Simulation summary

Task: estimate the revPBE result for the (10-10) surface of 2H-LiNbS2 (space group P63/mmc) (14.4 Å film) (remark: doubtful: it includes the strain energy of another functional's geometry).
Answer: surface energy γ 1.27 J m⁻²

As measured, Sn (phase not stated) has a mean surface energy of 0.685 J/m² (at high temperature, zero creep).
Q: What does GGA-PBE give for face-centered cubic Sn (110) (3.4 Å film)?
A: The surface energy γ is 0.41 J m⁻².

Q: What does GGA-PBEsol give for TiBrCl (100) (space group P4/nmm) (4.6 Å film) (remark: doubtful: it includes the strain energy of another functional's geometry)?
A: The surface energy γ is 0.28 J m⁻².

Task: estimate the GGA-PBEsol result for the (11-20) surface of Mg4InSb (space group R-3m) (7.1 Å film).
Answer: surface energy γ 0.63 J m⁻²

Task: estimate the SevenNet-0 (machine-learned potential) result for FeB-type TiSi (001) (space group Pnma) (9.9 Å film).
Answer: surface energy γ 1.97 J m⁻²

Q: What does GGA-PBEsol give for NbN (110) (space group I41md) (7.1 Å film)?
A: The surface energy γ is 3.09 J m⁻².

Q: What does PET-OMAD-S (machine-learned potential) give for Mg2PdZn (110) (space group P4/mmm) (9.1 Å film)?
A: The surface energy γ is 1.01 J m⁻².

Task: estimate the vdW-DF-C09 result for beta-MnB (001) (6.1 Å film) (remark: doubtful: it includes the strain energy of another functional's geometry).
Answer: surface energy γ 4.09 J m⁻²

Q: What does GGA-PBEsol give for Pt2GeSi (100) (space group Pmn21) (7.3 Å film)?
A: The surface energy γ is 1.53 J m⁻².

Task: estimate the MACE-MPA-0 (machine-learned potential) result for the (101) surface of β-Cu2HgI4 (space group I-42m) (5.4 Å film).
Answer: surface energy γ 0.06 J m⁻²

Task: estimate the GGA-PBE result for the (110) surface of TaNb3 (space group Fm-3m) (11.6 Å film) (remark: doubtful: it includes the strain energy of another functional's geometry).
Answer: surface energy γ 2.15 J m⁻²

Q: What does BLYP give for Li4CdP2 (11-20) (space group R-3m) (6.6 Å film)?
A: The surface energy γ is 0.47 J m⁻².

Q: What does GGA-PBE give for hexagonal TaSi2 (0001) (4.4 Å film) (remark: doubtful: it includes the strain energy of another functional's geometry)?
A: The surface energy γ is 2.17 J m⁻².

Task: estimate the r²SCAN result for CoPdSi2 (001) (space group P21) (13.8 Å film) (remark: doubtful: it includes the strain energy of another functional's geometry).
Answer: surface energy γ 1.23 J m⁻²

Q: What does GGA-PBEsol give for AuAg3 (001) (space group Pmmn) (14.9 Å film)?
A: The surface energy γ is 1.02 J m⁻².

Task: estimate the GGA-PBEsol result for CoFe (010) (space group Cmmm) (11.9 Å film).
Answer: surface energy γ 2.64 J m⁻²

Q: What does GGA-PBE give for GaAl3Sb4 (11-20) (space group R3m) (4.4 Å film)?
A: The surface energy γ is 0.42 J m⁻².

Q: What does GGA-PBE give for LaMn2Si2 (101) (space group I4/mmm) (3.8 Å film)?
A: The surface energy γ is 1.71 J m⁻².

As measured, Fe (bcc, Im-3m) has a mean surface energy of 2.1 J/m².
Q: What does MACE-MPA-0 (machine-learned potential) give for a (001)-oriented surface of ferrite (Fe) (12.7 Å film)?
A: The surface energy γ is 2.50 J m⁻².

Q: What does r²SCAN give for Cu2As (100) (space group P4/nmm) (9.4 Å film)?
A: The surface energy γ is 0.87 J m⁻².

Task: estimate the PBE+D3(BJ) result for CdHg4ZnSe6 (010) (space group Cm) (12.8 Å film) (remark: doubtful: it includes the strain energy of another functional's geometry).
Answer: surface energy γ 0.38 J m⁻²

Task: estimate the r²SCAN result for the (100) surface of TaNb3V2C6 (space group C2/m) (4.6 Å film).
Answer: surface energy γ 3.24 J m⁻²

As measured, the (110) surface of GaP (F-43m) has a surface energy of 1.9 J/m² (zinc-blende, (110) face).
Task: estimate the LAK result for cubic GaP (110) (9.7 Å film) (remark: doubtful: it includes the strain energy of another functional's geometry).
Answer: surface energy γ 0.93 J m⁻²

Q: What does r²SCAN give for GaAlNAs (11-20) (space group P3m1) (9.0 Å film)?
A: The surface energy γ is 0.08 J m⁻².

Task: estimate the MACE-MPA-0+D3(BJ) (machine-learned potential) result for CdSiN2 (11-20) (space group R3m) (7.9 Å film).
Answer: surface energy γ 0.80 J m⁻²

Q: What does MACE-MPA-0 (machine-learned potential) give for TiPtSi2 (100) (space group Pmn21) (4.0 Å film)?
A: The surface energy γ is 1.17 J m⁻².

Q: What does SCAN give for Sc3AlN4 (11-20) (space group R-3m) (7.8 Å film) (remark: doubtful: it includes the strain energy of another functional's geometry)?
A: The surface energy γ is 2.94 J m⁻².

Q: What does PET-OMat-S (machine-learned potential) give for Pd2SiGe (010) (space group Pmc21) (6.2 Å film)?
A: The surface energy γ is 1.32 J m⁻².

Task: estimate the GGA-PBE result for InGaPSb (11-20) (space group R3m) (6.4 Å film).
Answer: surface energy γ 0.33 J m⁻²

Task: estimate the MEAM (force field) result for 2H-AlN (10-10) (10.9 Å film).
Answer: surface energy γ 1.61 J m⁻²

Q: What does GGA-PBEsol give for TiMg (110) (space group Pm-3m) (11.8 Å film)?
A: The surface energy γ is 1.41 J m⁻².

Q: What does GGA-PBE give for the (110) surface of Heusler Co2MnSi (space group Fm-3m) (3.9 Å film) (remark: doubtful: it includes the strain energy of another functional's geometry)?
A: The surface energy γ is 2.12 J m⁻².